With r2SCAN+rVV10, we obtain for Si₆ICl₂ (C2/m, no. 12) a cell volume per atom of 24.8 Å³ per atom.
With G₀W₀@r2SCAN, we obtain for KSnH₃ (R3m, no. 160) (start: r²SCAN) a minimum over k of Ec(k) − Ev(k) in r2SCAN-based G0W0 of 4.90 eV and a direct QP gap minus fundamental QP gap (G_0W_0 from r2SCAN) of 0.40 eV.
With r2SCAN, we obtain for AcScO3 (R3m) an electronic part of the relative permittivity (εel) of 4.02.
Calculations on AsOBr (Pbcm, no. 57) with r2SCAN+rVV10 yield a calculated bandgap of 2.58 eV.
With PBE, we obtain for Tl2PtHfS4 (I4/mcm) a net magnetic moment μ of 0.00 μ_B/atom.
With PET-OMat, Reuss's bound at 300 K (on a structure that the potential relaxed and DFT didn't), we obtain for Li₄UO₅ (I4/m, no. 87) a MLIP-predicted bulk modulus (Reuss average) at 300 K of 64 GPa.
Calculations on Rb₂ZnSnS₄ (I-4, no. 82) with PBEsol yield a calculated smallest direct gap of 1.90 eV.
Calculations on LiTiPdIn (F-43m, no. 216) with r2SCAN yield a calculated bandgap of 0.65 eV.